DFT results

compound & space group & theory & effective mass m$_n$* for electrons 8° away from [10$\bar{1}$] [mₑ] & b-axis electron effective mass [mₑ] & conduction-band effective mass 21° off the bc-plane normal [mₑ] \\
\hline
C2H12Br4HgN6 & C2/c & r²SCAN+rVV10 & 0.99 & 1.0 & 1.1 \\